Calculated properties

Q: What does r2SCAN meta-GGA give for a (0001) slab of WNiP2 [#194] (remark: on (0001), nearest to Ni, at a higher saddle than the lowest, with the bond at 1.41 Å)?
A: The r²SCAN transition state energy for dissociative chemisorption of H2S is -1.058 eV.